First-principles data

Within DD-r2SCANH+SOC, Ti2ZrNi4Sb4 (space group I-42m) (+1.5% shear strain between [100] and [001]) is found to have a computed E_g of 0.96 eV.

Within Stillinger-Weber (force field), 8H-ZnS (space group P63mc) (-3.6% biaxial strain in the (10-10) plane) is found to have a lowest zone-center optical phonon frequency (negative if imaginary) of 42.50 cm^-1.

Within PBEsol, Ta3V2 (space group Fmmm) is found to have a density of states N(E) averaged over approximately E_F ± 0.4 eV of 1.503 states/eV per atom.

Within SCAN, La2InCuSi2 (space group P-6m2) (on the lattice of La2AgCuSi2) is found to have a density of states N(E) averaged over approximately E_F ± 0.2 eV of 0.659 states/eV per atom.

Within PBEsol, Ti3Al5 (space group P4/mmm) is found to have an atomic volume of 15.9 Å3/atom.

Hf2ZnGa (space group Fm-3m) was studied in HSE06, where its density of states N(E) averaged over approximately E_F ± 0.2 eV equals 0.604 states/eV per atom and its average electron speed at the Fermi level equals 4.925 10⁵ m/s.

Within SevenNet-l3i5 (machine-learned potential), MgHg2O3 (space group Pmm2) is found to have a VRH shear modulus G of 12.44 GPa, a VRH Young's modulus of 35.64 GPa, a ν (Hill average) of 0.433, a longitudinal sound velocity v_l (polycrystalline) of 3.606 km s⁻¹, a transverse wave speed c_T in a polycrystalline solid of 1.242 km s⁻¹ and a Debye temperature from elastic constants of 166.0 K.

Mg2HgBe2S5 (space group I-4m2) (at 1.5 GPa) was studied in r2SCAN, where its atomic volume equals 19.2 Å3/atom.

Within r2SCAN, BeCd3O4 (space group I-42m) is found to have an electron band mass of 0.17 m₀.

Within LDA, PdGa2 (space group Fm-3m) is found to have a lowest zone-center optical phonon frequency (negative if imaginary) of 164.7 cm^-1.

In3Al2P5 (space group I-4m2) was studied in PBEsol, where its electron band mass equals 0.15 m₀.

Within r2SCAN, L12 Ti3Al (remark: doubtful) is found to have an average electron speed at the Fermi level of 1.781 10⁵ m/s.